DFT results

Compound; Space group; Case; Theory; Remark; Result; measured
YZn2MoO6; C2/m; -; r2SCAN; -; E_form -2.27 eV per atom; -
Nb4Fe2O13; No. 12; -; r2SCAN+U+rVV10; -; magnetic moment per atom 0.00 μ_B/atom; -
BiIrCo2; No. 11; -; r2SCAN+rVV10; the magnetic order is undecided; "maximum local moment m_max 2.09 μ_B; saturation magnetization 0.75 T; spin polarization ratio at the Fermi energy (absolute value) 29 %"; -
hafnium disulphide; No. 194; -; r2SCAN+rVV10; -; magnetic moment per atom 0.00 μ_B/atom; -
FeTm4SbO10; No. 6; -; r2SCAN+U; -; "density 8.42 g/cm3; ΔE vs. competing phases 27 meV/atom"; -
AuCd2CuS4; No. 65; -; r2SCANh; -; magnetic moment per atom 0.00 μ_B/atom; -
Mo2ZnO7; No. 1; -; AFQMC on cohesion (with the RPA's size correction); -; "cohesive energy from auxiliary-field quantum Monte Carlo 5.20 eV per atom; correlation fraction of the cohesive energy (E_coh^corr/E_coh) 59 %"; -
Mn2CuIn; F-43m; (110) surface; r2SCAN; -; work function Φ 4.35 eV; -
Hg3CaAs6O18Br2; No. 1; -; r2SCAN+rVV10; -; bulk modulus B0 51 GPa; -
CoCuRbO2; No. 4; -; r2SCAN+U; the magnetic order is undecided; "maximum local moment m_max 2.47 μ_B; saturation magnetization 0.05 T; energy by which FM order is favored over the best competing order -56 meV per magnetic atom"; -
Mn2Fe2Co; R-3m; (10-14) surface; r2SCAN; -; surface energy σ 2.06 J m⁻²; -
SnNi8Co18; No. 229; double counting: fixed, bands: pbesol, kelvin: 600; PBEsol+DMFT at 600 K with a fixed double counting; -; "relative DMFT spectral weight of the magnetic ions at the poorer gap edge (taken as 0 for no gap or a gap set by a wide band) 0.00 %; DMFT lasting moment m averaged over the Co sites 1.27 μ_B"; -
IrSnTeSe6; No. 163; -; r2SCAN+rVV10; -; volume 24.3 Å³ per atom; -
GaLi5S4; No. 152; (0001) surface; r2SCAN; -; surface energy σ 0.28 J m⁻²; -
RuBiAgO4; No. 2; -; r2SCAN+rVV10; -; volume 13.0 Å³ per atom; -
Ti8C3N4; No. 12; -; r2SCAN; -; E_form -1.50 eV per atom; -
Sr4Sb2Te; No. 122; light: 638, lifetime: 1, gap: HSE06, bands: semilocal; HSE06, with r2SCAN's spin-orbit correction; -; calculated cell absorber Eg 1.79 eV; -
Ba3YInSb4; Pnnm; -; HSE06; -; magnetic moment per atom 0.00 μ_B/atom; -
RuInNiLaO6; No. 2; -; r2SCAN+U; -; E_form -2.05 eV per atom; -
AgAsTeO6; No. 163; -; r2SCAN; -; "density 5.83 g/cm3; ΔE vs. competing phases -32 meV/atom; cohesive energy per atom 3.76 eV per atom"; -
SbAsSe4; Cm; -; r2SCAN+rVV10; -; calculated direct gap Eg^dir 1.33 eV; -
Li3As; P63/mmc; -; r2SCAN+rVV10; -; bulk modulus B0 37 GPa; -
Pd4Nb3C3; No. 57; -; r2SCAN; -; E_form -0.36 eV per atom; -
LaAlO3; I4/mcm; -; r2SCAN; -; E_form -3.62 eV per atom; LaAlO3 (perovskite, R-3c): formation enthalpy = -1801.6 kJ/mol (298 K)
Pd2RhCo2; No. 139; -; r2SCAN; -; magnetic moment per atom 1.18 μ_B/atom; -
titanium silicocarbide MAX phase; -; -; the RPA on formation and cohesion (on r2SCAN's orbitals); from hcp Ti; random-phase-approximation (RPA) formation energy -0.86 eV per atom; -
GaAg2BO4; No. 132; -; r2SCAN; -; magnetic moment per atom 0.00 μ_B/atom; -
PdRh3Fe4; No. 229; -; r2SCAN; -; "maximum local moment m_max 3.38 μ_B; saturation magnetization 1.77 T; spin polarization ratio at the Fermi energy (absolute value) 82 %; energy by which FM order is favored over the best competing order 36 meV per magnetic atom"; -
Cu5LaSi; No. 12; -; r2SCAN; -; E_form -0.26 eV per atom; -
TiWMn2; Fm-3m; (331) surface, no spin; r2SCAN; -; surface energy σ 3.55 J m⁻²; -
Zn3O2Se; No. 1; -; r2SCAN+rVV10; -; E_form -1.33 eV per atom; -
RbAgNO3F; No. 187; -; derived from DFT (r2SCAN); -; band gap of the r2SCAN starting point for G0W0 1.67 eV; -